Simulation summary

Within r²SCAN+DMFT at 600 K with a fixed double counting, paramagnetic, from the conductivity under 0.5 eV, Ni$_{2}$Co$_{3}$Y (P6/mmm, No. 191) is found to have an effective plasma frequency ω$_{p}$ from the DMFT optical spectral weight below 0.5 eV of 5.07 eV. Within r²SCAN+DMFT at 600 K with no U on the anions, paramagnetic, from the conductivity under 0.5 eV, Ti$_{2}$HfN$_{2}$ (R$\bar{3}$m, No. 166) (double counting: following, bands: r2scan, kelvin: 600, wavelength: 633) is found to have an effective plasma frequency ω$_{p}$ from the DMFT optical spectral weight below 0.5 eV of 3.81 eV. InCo$_{2}$Nd (Pmma, No. 51) was studied in r²SCAN+DMFT at 600 K with a fixed double counting, paramagnetic, from the conductivity under 0.5 eV, where its effective plasma frequency ω$_{p}$ from the DMFT optical spectral weight below 0.5 eV equals 4.26 eV. Ti$_{8}$GaN$_{4}$ (I4/m, No. 87) was studied in r²SCAN+DMFT at 600 K with no U on the anions, paramagnetic, from the conductivity under 0.5 eV, where its effective plasma frequency ω$_{p}$ from the DMFT optical spectral weight below 0.5 eV equals 3.54 eV. OsMn (Pmma, No. 51) was studied in r²SCAN+DMFT at 600 K with a fixed double counting, paramagnetic, from the conductivity under 0.5 eV, where its effective plasma frequency ω$_{p}$ from the DMFT optical spectral weight below 0.5 eV equals 5.94 eV. Within r²SCAN+DMFT at 600 K with a fixed double counting, paramagnetic, from the conductivity under 0.5 eV, Sn$_{4}$Ga$_{2}$Mn$_{6}$Zr (P6/mmm, No. 191) (double counting: fixed, bands: r2scan, kelvin: 600, wavelength: 5000) is found to have an effective plasma frequency ω$_{p}$ from the DMFT optical spectral weight below 0.5 eV of 3.31 eV. Within r²SCAN+DMFT at 600 K with a fixed double counting, paramagnetic, from the conductivity under 0.5 eV, Fe3InSn2 (P6/mmm) is found to have an effective plasma frequency ω$_{p}$ from the DMFT optical spectral weight below 0.5 eV of 3.48 eV. Within r²SCAN+DMFT at 600 K with a fixed double counting, paramagnetic, from the conductivity under 0.5 eV, GaCoFe$_{2}$ (F$\bar{4}$3m, No. 216) is found to have an effective plasma frequency ω$_{p}$ from the DMFT optical spectral weight below 0.5 eV of 3.48 eV. Sn$_{6}$Mn$_{6}$Mg (P6/mmm, No. 191) was studied in r²SCAN+DMFT at 600 K with a fixed double counting, paramagnetic, from the conductivity under 0.5 eV, where its effective plasma frequency ω$_{p}$ from the DMFT optical spectral weight below 0.5 eV equals 3.36 eV. Co2TiSi (Fm-3m) was studied in r²SCAN+DMFT at 600 K with a fixed double counting, paramagnetic, from the conductivity under 0.5 eV, where its effective plasma frequency ω$_{p}$ from the DMFT optical spectral weight below 0.5 eV equals 3.24 eV. Within r²SCAN+DMFT at 600 K with no U on the anions, paramagnetic, from the conductivity under 0.5 eV, IrMgO$_{4}$ (P2$_{1}$/c, No. 14) is found to have an effective plasma frequency ω$_{p}$ from the DMFT optical spectral weight below 0.5 eV of 2.99 eV. Co$_{3}$Zr$_{3}$Sb$_{3}$H$_{2}$ (P$\bar{6}$2m, No. 189) was studied in r²SCAN+DMFT at 600 K with no U on the anions and a fixed double counting, paramagnetic, from the conductivity under 0.5 eV, where its effective plasma frequency ω$_{p}$ from the DMFT optical spectral weight below 0.5 eV equals 3.00 eV. Co2FeGa (Fm-3m) was studied in r²SCAN+DMFT at 600 K with a fixed double counting, paramagnetic, from the conductivity under 0.5 eV, where its effective plasma frequency ω$_{p}$ from the DMFT optical spectral weight below 0.5 eV equals 3.37 eV. FeMgGe (P4/nmm, No. 129) was studied in r²SCAN+DMFT at 600 K with a fixed double counting, paramagnetic, from the conductivity under 0.5 eV, where its effective plasma frequency ω$_{p}$ from the DMFT optical spectral weight below 0.5 eV equals 2.96 eV. AlMnCo$_{2}$ (Fm$\bar{3}$m, No. 225) was studied in r²SCAN+DMFT at 600 K with a fixed double counting, paramagnetic, from the conductivity under 0.5 eV, where its effective plasma frequency ω$_{p}$ from the DMFT optical spectral weight below 0.5 eV equals 3.11 eV. TiOF (P4/mmm, No. 123) was studied in r²SCAN+DMFT at 600 K with no U on the anions, paramagnetic, from the conductivity under 0.5 eV, where its effective plasma frequency ω$_{p}$ from the DMFT optical spectral weight below 0.5 eV equals 4.37 eV. MnGdSi (P4/nmm, No. 129) was studied in r²SCAN+DMFT at 600 K with a fixed double counting, paramagnetic, from the conductivity under 0.5 eV, where its effective plasma frequency ω$_{p}$ from the DMFT optical spectral weight below 0.5 eV equals 3.32 eV. Within r²SCAN+DMFT at 600 K with a fixed double counting, paramagnetic, from the conductivity under 0.5 eV, ordered Mg$_{0.75}$Cd$_{0.25}$Fe$_{2}$ (R3m, No. 160) (double counting: fixed, bands: r2scan, kelvin: 600, wavelength: 5000) is found to have an effective plasma frequency ω$_{p}$ from the DMFT optical spectral weight below 0.5 eV of 4.61 eV. Within r²SCAN+DMFT at 600 K with a fixed double counting, paramagnetic, from the conductivity under 0.5 eV, FeMnDy (Imma, No. 74) (double counting: fixed, bands: r2scan, kelvin: 600, wavelength: 5000) is found to have an effective plasma frequency ω$_{p}$ from the DMFT optical spectral weight below 0.5 eV of 4.10 eV. MoZrN (P4/nmm, No. 129) was studied in r²SCAN+DMFT at 600 K with no U on the anions, paramagnetic, from the conductivity under 0.5 eV, where its effective plasma frequency ω$_{p}$ from the DMFT optical spectral weight below 0.5 eV equals 5.13 eV. Within r²SCAN+DMFT at 600 K with a fixed double counting, paramagnetic, from the conductivity under 0.5 eV, Co$_{4}$Fe$_{5}$ (I4/mmm, No. 139) (double counting: fixed, kelvin: 600, wavelength: 250) is found to have an effective plasma frequency ω$_{p}$ from the DMFT optical spectral weight below 0.5 eV of 5.49 eV. Within r²SCAN+DMFT at 600 K with a fixed double counting, paramagnetic, from the conductivity under 0.5 eV, Al$_{2}$NiMn (P4/mmm, No. 123) is found to have an effective plasma frequency ω$_{p}$ from the DMFT optical spectral weight below 0.5 eV of 3.91 eV. Al$_{4}$Ga$_{4}$Mn$_{4}$Y (I4/mmm, No. 139) (double counting: fixed, kelvin: 600, wavelength: 633) was studied in r²SCAN+DMFT at 600 K with a fixed double counting, paramagnetic, from the conductivity under 0.5 eV, where its effective plasma frequency ω$_{p}$ from the DMFT optical spectral weight below 0.5 eV equals 3.92 eV. ZnFeMn$_{2}$N (P4/mmm, No. 123) was studied in r²SCAN+DMFT at 600 K with no U on the anions and a fixed double counting, paramagnetic, from the conductivity under 0.5 eV, where its effective plasma frequency ω$_{p}$ from the DMFT optical spectral weight below 0.5 eV equals 3.43 eV.